{"formula": "CF4 adsorbed on the fluorinated wurtzite ZnO(10-10) surface with a surface F density of 11.9 nm⁻²", "case": "molecularly adsorbed at 0.75 per nm²", "xc": "RPBE-D3//r2SCAN+rVV10", "remark": "not checked against measurements; the surface is metastable, as it has a lower form", "adsorption energy E_ads (negative = exothermic) [eV]": -0.13}
{"formula": "a single Ru adatom on Rh(111) with a quarter monolayer of C", "xc": "RPBE", "remark": "the same calculation in r2SCAN+rVV10 missed its lab check on metal adatoms; the adatom is metastable, as it's lower once it enters or rearranges the surface; the added element's arrangement is assumed", "energy change on adsorbing an isolated atom on the surface (negative if bound) [eV]": -6.554}